Calculated properties

compound & space group & functional & remark & magnetic moment [μ_B/atom] \\
\hline
monoclinic PtAc6Te5 & No. 12 & vdW-DF-cx & - & 0.00 \\
hexagonal SnSc2N & No. 194 & r²SCAN+rVV10 & - & 0.00 \\
Hf3Ni2Si3 & Cmcm & r2SCAN & - & 0.00 \\
rhombohedral Bi2GeTe4 & No. 166 & r²SCAN+D4 & - & 0.00 \\
monoclinic W2AlNiO8 & No. 3 & r²SCAN+U & - & 0.08 \\
ThBi & Fm-3m & r2SCAN & - & 0.00 \\
hexagonal ruthenium(VI) oxide & No. 182 & r²SCAN+rVV10 & - & 0.00 \\
rhombohedral aluminium monosulfide & No. 160 & r²SCAN+rVV10 & - & 0.00 \\
Ag2MgGeTe4 & I-4 & r2SCAN & - & 0.00 \\
orthorhombic CdSr2As2 & No. 36 & PBEsol & - & 0.00 \\
trigonal Co3MnGe2 & No. 164 & r2SCAN & - & 1.01 \\
cubic wolfram & No. 229 & r2SCAN & - & 0.00 \\
MgPdBe4 & F-43m & r2SCAN & - & 0.00 \\
orthorhombic K2P2S6 & No. 71 & r²SCAN+rVV10 & - & 0.00 \\
MgZn2S3 & Cmc21 & r²SCAN+rVV10 & - & 0.00 \\
NaSCN & Pnma & r²SCAN+rVV10 & - & 0.00 \\
monoclinic RhNi2Cs2Se4 & No. 12 & HSE06 & the magnetic order is undecided & 0.11 \\
rhombohedral MnMgN2 & No. 166 & r2SCAN & - & 0.00 \\
orthorhombic Au3AsTe4 & No. 31 & r²SCAN+rVV10 & - & 0.00 \\
rhombohedral InSc3S6 & No. 146 & r²SCAN+rVV10 & - & 0.00 \\
rhombohedral HgBa2TeO6 & No. 148 & r2SCAN & - & 0.00 \\
CuAlGeTe4 & I-4 & r²SCAN+rVV10 & - & 0.00 \\
rock-salt lead monotelluride & - & rev-vdW-DF2 & - & 0.00 \\
orthorhombic ScSeS & No. 62 & r²SCAN+rVV10 & - & 0.00 \\